First-principles data

Crystal  Case  Method  Remark  Result
Co(CO)3(NO) adsorbed on the Si-terminated CoSi2(111) surface pre-covered by 5.4 I nm⁻²  supercell area of 1.12 nm²  RPBE//rev-vdW-DF2  the same calculation in rev-vdW-DF2 missed its lab check on clean surfaces  E_ads (negative if bound) 0.42 eV; change in adsorption energy relative to the clean surface (positive = weaker binding) 0.21 eV
SiMe3(NMe2) adsorbed on fluorinated MgO(111), with 13.1 bridging F per nm²  adsorbed without dissociation, 1.09/nm²  ωB97M-V//r2SCAN+rVV10  not checked against measurements  adsorption energy E_ads (negative = exothermic) -0.47 eV
fluorine adatom on Al-terminated Al3Ta(110) bearing 17.2 preadsorbed fluorine atoms per square nanometre  supercell area of 1.4 nm²  rev-vdW-DF2  this method missed its lab check on clean surfaces; the surface itself rearranges; the layer rearranges into a lower form than its reference; the layer has a lower arrangement that the search missed; may include a further rebuilding of the surface; the layer is metastable  E_ads (negative if bound) -4.78 eV; change in adsorption energy relative to the clean surface (positive = weaker binding) 0.81 eV
SiMe3(NHSiMe3) adsorbed on bare GaAs(110)  adsorbed without dissociation, 0.74/nm²  r2SCAN+rVV10  this method missed its lab check  adsorption energy E_ads (negative = exothermic) -0.88 eV
CF2 on hydroxylated α-Al2O3(1-102) (4.1 terminal OH, 4.1 bridging OH per nm²)  adsorbed without dissociation, 0.82/nm²  ωB97M-V//r2SCAN+rVV10  not checked against measurements; at best metastable, as a reacted form is lower in r2SCAN+rVV10  adsorption energy E_ads (negative = exothermic) -1.60 eV
Ru(Me-amd)2(CO)2 adsorbed on Ru(10-15) precovered with 10.6 B per nm²  1.69 nm² cell, Me-amd: N,N'-dimethylacetamidinate  optB88-vdW//rev-vdW-DF2  the same calculation in rev-vdW-DF2 missed its lab check on clean surfaces; the surface itself rearranges; a bond is so stretched that an adsorbate may be little more than its pieces; the search may have missed a lower arrangement of the layer  E_ads (negative if bound) -3.34 eV
SiH3CH3 on δ-Ni2Si(100) in the b < a < c setting, Ni-terminated, precovered with PF3 (2.9 nm⁻²)  supercell area of 1.05 nm²  RPBE//rev-vdW-DF2  the same calculation in rev-vdW-DF2 missed its lab check on clean surfaces; it may split as it lands  E_ads (negative if bound) -0.86 eV; change in adsorption energy relative to the clean surface (positive = weaker binding) 0.19 eV
AlMe2(OiPr) adsorbed on 4H-SiC(0001), with one H on each top Si atom  adsorbed without dissociation, 1.02/nm²  RPBE-D3//r2SCAN+rVV10  not checked against measurements; counts from the monomer, though the vapour can be largely dimers  adsorption energy E_ads (negative = exothermic) -0.50 eV
hexafluoroacetylacetone (enol) adsorbed on Si(100)-(2×1), with one F on each dimer atom  adsorbed without dissociation, 0.85/nm²  HSE06-D3//r2SCAN+rVV10  not checked against measurements; at best metastable, as a reacted form is lower in r2SCAN+rVV10  adsorption energy E_ads (negative = exothermic) -0.39 eV
SiH(NMe2)3 adsorbed on aminated monoclinic HfO2(001), with 3.8 bridging NH2 and 3.8 bridging OH per nm²  coverage 0.95 per nm², intact  HSE06-D3//r2SCAN+rVV10  not checked against measurements; the surface is metastable, as it has a lower form  adsorption energy E_ads (negative = exothermic) -1.05 eV
Al(CH3CH(CH2)CH3)2(MeCp) adsorbed on Al-terminated D023-ZrAl3(110)  -  r2SCAN+rVV10//rev-vdW-DF2  the same calculation in rev-vdW-DF2 missed its lab check  E_ads (negative if bound) -1.35 eV; formation energy referenced to solid Al and gas-phase CH4 and H2 11.49 eV
Cl adatom on Al/Ir-terminated IrAl(110) with 6.8 Al(CH3) per nm² preadsorbed  supercell area of 1.02 nm²  RPBE//rev-vdW-DF2  the same calculation in rev-vdW-DF2 missed its lab check on clean surfaces; the layer rearranges into a higher form than its reference, and a lower one may exist; an adsorbed state may be short-lived  E_ads (negative if bound) -1.08 eV; change in adsorption energy relative to the clean surface (positive = weaker binding) 1.70 eV
AlH(CH3)Cl adsorbed on Al/Cu-terminated η2-CuAl(001) (axes b < c < a)  -  rev-vdW-DF2  this method missed its lab check  E_ads (negative if bound) -2.06 eV; formation energy taking Al(s), CH4(g), HCl(g) and H2(g) as the reference states -2.08 eV
SiMe3Cl adsorbed on fluorinated monoclinic ZrO2(001), with 7.5 bridging F per nm²  adsorbed without dissociation, 0.93/nm²  r2SCAN+rVV10  not checked against measurements; at best metastable, as a reacted form is lower in r2SCAN+rVV10  adsorption energy E_ads (negative = exothermic) -0.80 eV
SiHCl3 adsorbed on Co/Si-terminated CoSi(100) precovered with 1.9 (Cp) per nm²  1.56 nm² cell  RPBE//rev-vdW-DF2  the same calculation in rev-vdW-DF2 missed its lab check on clean surfaces  E_ads (negative if bound) 0.25 eV
MoO2(acac)2 on Al-precovered Mo(110) (14.3 Al per nm²)  1.75 nm² cell, acac: acetylacetonate  rev-vdW-DF2  this method missed its lab check on clean surfaces  E_ads (negative if bound) -5.09 eV
CHF3 adsorbed on the hydroxylated (010) surface of β-Ga2O3 bearing 5.8 terminal OH/nm² and 5.8 bridging OH/nm²  adsorbed without dissociation, 0.73/nm²  RPBE-D3//r2SCAN+rVV10  not checked against measurements  adsorption energy E_ads (negative = exothermic) -0.35 eV
Cu(Me-amd) adsorbed on Al-terminated θ-CuAl2(001) precovered with 21.9 Cu per nm²  1.46 nm² cell, Me-amd: N,N'-dimethylacetamidinate  optB88-vdW//rev-vdW-DF2  the same calculation in rev-vdW-DF2 missed its lab check on clean surfaces; the surface itself rearranges; the layer rearranges into a lower form than its reference; an adsorbed state may be short-lived; the layer has a lower arrangement that the search missed; the layer is metastable  E_ads (negative if bound) -4.53 eV
AlH(CH3)2* on Al/Sc-terminated Al3Sc(111) precovered with 8.6 CH3/nm²  supercell area of 1.16 nm²  r2SCAN+rVV10//rev-vdW-DF2  the same calculation in rev-vdW-DF2 missed its lab check on clean surfaces  E_ads (negative if bound) -0.60 eV
hydroxylated bixbyite In2O3(111) (3.4 bridging OH per nm²) with adsorbed H2O2  adsorbed without dissociation, 0.56/nm²  ωB97M-V//r2SCAN+rVV10  not checked against measurements  adsorption energy E_ads (negative = exothermic) -1.39 eV
PH3 adsorbed on bare Au(111)  coverage 0.86 per nm², intact  vdW-DF2  the same calculation in r2SCAN+rVV10 missed its lab check; the real surface's reconstruction is left out  adsorption energy E_ads (negative = exothermic) -0.52 eV
SiMe3Cl adsorbed on GaN(10-10), with one NH2 on each top Ga and one H on each top N  adsorbed without dissociation, 1.01/nm²  rev-vdW-DF2//r2SCAN+rVV10  not checked against measurements  adsorption energy E_ads (negative = exothermic) -0.37 eV
MoBr3 adsorbed on Si-terminated hexagonal MoSi2(10-11)  -  RPBE//rev-vdW-DF2  the same calculation in rev-vdW-DF2 missed its lab check; the surface itself rearranges; some starts fell apart, so it may be short-lived  E_ads (negative if bound) -2.32 eV; formation energy referenced to solid Mo and gas-phase HBr and H2 -1.97 eV
NH2 on an otherwise clean Ni(100) surface  adsorbed without dissociation, 1.04/nm²  rev-vdW-DF2  the same calculation in r2SCAN+rVV10 missed its lab check  adsorption energy E_ads (negative = exothermic) -3.37 eV